{"formula": "CuSnSbS4", "sg": "P4122", "xc": "r2SCAN+rVV10", "cell volume per atom [Å³ per atom]": 22}
{"formula": "Li7Mn9Rh7O32", "sg": "P1", "xc": "r2SCAN+U", "density [g/cm3]": 5.17, "formation energy ΔEcp relative to the most competing phases [meV atom⁻¹]": 8}